Computed values

Mn<sub>2</sub>Fe<sub>3</sub>Al<sub>4</sub> [No. 164]
functional: mBEEF
calculated band gap: 0.00 eV

Ta<sub>5</sub>CoSi<sub>2</sub> [No. 115]
functional: PET-OMat-S (machine-learned potential)
lowest optical phonon at the zone centre (negative if imaginary): 88.01 cm⁻¹

Ti<sub>8</sub>Mn<sub>3</sub>Ag [No. 123]
functional: HSE
calculated band gap: 0.00 eV

Ba<sub>2</sub>AgSbO<sub>6</sub> [No. 87], uniaxial [001] strain of +2.4%, laterally clamped
functional: SCAN0
calculated band gap: 3.08 eV

CaBi<sub>2</sub>SiO<sub>6</sub> [No. 146]
functional: LDA
volume: 12.2 Å³/atom

TaNi3 [Pmmn]
functional: EAM (force field)
shear modulus (Hill average): 80.87 GPa
Young's modulus (Hill average): 214.3 GPa
Poisson's ratio (Hill average): 0.325
longitudinal speed of sound in a polycrystal: 5.011 km/s
transverse speed of sound in a polycrystal: 2.551 km/s
elastic Debye temperature: 372.5 K

N<sub>3</sub>Cl [No. 36], P = 1 GPa
functional: TASK
mean electron effective mass: 1.86 m_e

Cu<sub>6</sub>TaVTe<sub>8</sub> [No. 115], +2% (110) biaxial strain
functional: vdW-DF2
calculated band gap: 0.64 eV

Fe<sub>2</sub>PdPtTe<sub>8</sub> [No. 12], +2% (001) biaxial strain
functional: optB86b-vdW
net magnetic moment: 0.14 μB/atom

Ru6Co [R-3m], at 1.5 GPa
functional: GGA-PBEsol
lattice constant a: 4.172 Å
lattice constant c: 19.06 Å
density: 11.54 g/cm³
mean distance to the nearest neighbour: 2.448 Å
mean distance from the Ru site to its 8 nearest neighbours: 2.601 Å

PbHfS3 [R3c], -0.8% biaxial strain in the (0001) plane
functional: HSE
strain normal to the (0001) plane: 0.913 %

Ti6TeS [Amm2], Amm2 order with 67% unlike pairs
functional: GGA-PBEsol
energy relative to the Amm2 order with 0% unlike pairs: 6.907 meV/atom

CaWF<sub>6</sub> [No. 225]
functional: GGA-PBEsol
density of states within about 0.2 eV of the Fermi level: 1.820 states/eV per atom

Na3GaI4 [I4/mmm], +3% uniaxial strain along [110], other dimensions held
functional: HSE
calculated band gap: 2.84 eV

La<sub>2</sub>Ni<sub>4</sub>Sb<sub>2</sub>CN [No. 12], -0.75% strain applied along the [010] axis
functional: HSE
volume: 16.4 Å³/atom

LaPo [No. 225]
functional: GGA-PBEsol
elastic constant C44: 5.48 GPa
Poisson's ratio (Hill average): 0.343

TiCr2AlC2 [P63/mmc], -2% uniaxial strain along [0001]
functional: r²SCAN
net magnetic moment: 0.49 μB/atom

C20H10N4O2 [P-1]
functional: HSE06+D3(BJ)
remark: doubtful: it includes the strain energy of another functional's geometry
formation energy: -0.03 eV/atom

Cu3AsS4 [P-43m], -2.4% biaxial strain in the (001) plane
functional: HSE
density of states within about 0.2 eV of the Fermi level: 0.087 states/eV per atom

Yb2O2Se [P-3m1], at 3 GPa
functional: r²SCAN
bulk modulus: 145 GPa

CdZn4O5 [I4/mmm], +1% biaxial strain in the (001) plane
functional: HSE
volume: 10.7 Å³/atom

B2 TiRu, -1.5% strain applied along the [111] axis
functional: HSE
density of states within about 0.2 eV of the Fermi level: 0.156 states/eV per atom
mean Fermi velocity: 8.950 10⁵ m/s
energy relative to the unstrained cell: 3.318 meV/atom
uniaxial stress, positive in tension: -4.667 GPa

Rb3TlNa2Li2Te4 [Fmm2]
functional: HSE
mean electron effective mass: 0.51 m_e

MgLa<sub>2</sub>CoC [No. 123]
functional: PBEsol+DMFT
largest lasting moment of a d shell in the paramagnet: 0.236 μB
largest instantaneous moment of a d shell: 1.526 μB
mass enhancement of the quasiparticles: 1.194